a-InGaZnO₄ (cooling rate 3 K/ps), Zn atom (bonded to 4 O; 2.12 Å from the defect) at an O vacancy holding two H (charge +2; as one H on metal and a hydroxyl; the missing O was bonded to 2 In and 1 Zn; nearest metals In at 2.1 Å, Zn at 2.1 Å, In at 2.2 Å, Ga at 2.9 Å and Zn at 3.4 Å); HSE06 on r2SCAN geometries (remark: such values missed their lab check; a learned potential made the glass); quadrupole coupling C_Q of ⁶⁷Zn: 28.6 MHz
F/Si(100)-(2×1) with F-Si-Si-F dimers, etch step (*Si)2SnF2 + F2(g) → (*Si)SnF3 + *SiF (F2 breaking the Sn-Si back bond; once the site has reacted with 1 F2; Sn in place of the reacting Si atom), 1.18 nm² supercell; r2SCAN+rVV10; zero-point correction to the reaction energy (from the separated reactants to the product): 0.05 eV
methylated a-SiO₂ slab modeling SiOCH, bearing 2.8 Si-CH₃ groups and 1.4 OH groups per nm², reaction [C4H10O3Si]H* + RuO4 → [C4H10O3Si]ORuO2(OH)* at a full inhibitor layer of butyltrihydroxysilane (bound by Si(nBu)(OH)3 → SiC4H11O3* + H*; 2.8 per nm²), 1.45 nm² surface unit cell; rev-vdW-DF2//r2SCAN+rVV10 (remark: not checked against measurements; one patch of a glass that a learned potential made; the slab may have a lower form); reaction energy (from the separated reactants to the adsorbed products): -0.79 eV
polar orthorhombic (Pca21) ZrO2 with Al on 3.12% of the cation sites and Ta on 3.12% of the cation sites, stress-free, one quasi-random Zr30AlTaO64 cell, single domain, axis 1 the long one and 3 along the polarization as counted from fluorite; r2SCAN+rVV10 (remark: not checked against measurements); piezoelectric constant d33: -2.6 pm/V; piezoelectric constant d31: -4.1 pm/V; piezoelectric constant d32: -3.1 pm/V; piezoelectric constant d15: -3.9 pm/V; piezoelectric constant d24: 9.5 pm/V; piezoelectric constant d33,f of a clamped film (along c): -4.72 pm/V
tetragonal (P42/nmc) ZrO2 with La on 6.25% of the cation sites, Gd on 6.25% of the cation sites and compensating vacancies on 3.12% of the O sites, stress-free, one quasi-random Zr28La2Gd2O62 cell; HSE06 (remark: the same calculation in r2SCAN+rVV10 missed its lab check); mean static permittivity (at fixed strain): 41.4; lowest principal static permittivity (at fixed strain): 24.5; middle principal static permittivity (at fixed strain): 39.0; highest principal static permittivity (at fixed strain): 60.7
dissociation of adsorbed CHCHCCHCHC into adsorbed CCHCHCCHC and H on Ru(10-11); rev-vdW-DF2 (remark: this method missed its lab check); activation barrier from the adsorbed reactant: 0.45 eV
Gd-substituted wurtzite Al₀.₆₇Sc₀.₃₃N (12.5% cation-site substitution), σ = 0, single SQS configuration, Al₂₆Sc₁₆Gd₆N₄₈; r2SCAN+rVV10; mean Born effective charge of Al (perpendicular to c): 2.69 e; mean Born effective charge of Al (along c): 2.74 e; mean Born effective charge of Sc (perpendicular to c): 3.04 e; mean Born effective charge of Sc (along c): 3.34 e; mean Born effective charge of Gd (perpendicular to c): 3.17 e; mean Born effective charge of Gd (along c): 3.43 e
In-doped tetragonal (P42/nmc) ZrO₂ with In on 6.25% of cation sites and compensating vacancies on 1.56% of O sites, in-plane cell vectors of the polar phase's (111) plane scaled by +2% biaxial strain, own orientation of lowest energy, one special quasi-random Zr₃₀In₂O₆₃ cell; PBEsol (remark: not checked against measurements; the tetragonal cell is distorted, and is tetragonal only on average); shortest edge of the pseudocubic cell: 5.112 Å; middle edge of the pseudocubic cell: 5.113 Å; longest edge of the pseudocubic cell: 5.228 Å
bare (111) face of Pt, one impact of a neutral 6.8 eV Xe atom, incident at 30° from the normal, on a line that passes 0.39 Å from Pt at the top and 0.99 Å from Pt 2.3 Å below the top, slab at 0 K, depths below the host's highest atom, negative above it; r2SCAN molecular dynamics (remark: one trajectory, not a mean); gain in potential energy (at 1.3 fs): -0.06 eV; gain in potential energy (at 24 fs): -0.11 eV; gain in potential energy (at 44.4 fs): -0.08 eV; gain in potential energy (at 65 fs): 0.28 eV; gain in potential energy (at 87 fs): 2.44 eV; gain in potential energy (at 97.5 fs): 4.29 eV
excess Ru atom in non-crystalline Si₂N₂O, in the 0 charge state, mean over the most stable site of each cell; r²SCAN (remark: not checked against measurements; a learned potential made the glass; the guest binds to a flaw of the glass in some cells; the glass settled further in some cells); solution energy (against bulk Ru): 2.58 eV; solution energy (against a free Ru atom): -3.70 eV
Pt(MeCp)Me3 adsorbed on β-Si3N4(0001) with 6.0 NH2 and 6.0 NH per nm², undissociated, 0.67 molecules/nm²; rev-vdW-DF2//r2SCAN+rVV10 (remark: not checked against measurements); adsorption energy (negative if bound): -0.52 eV
reaction cyclo[CH(Si)CHCHCHCH]* → (Cp)* + Si* on Si-terminated tetragonal MoSi2(112); r2SCAN+rVV10//rev-vdW-DF2 (remark: not checked against measurements; the surface itself rearranges); reaction energy (each species adsorbed separately): -0.03 eV